Computed values

Q: What does r2SCAN meta-GGA give for Y3Ag3Ga8 (space group Immm)?
A: The shear modulus is 50 GPa and the Young's modulus is 127 GPa.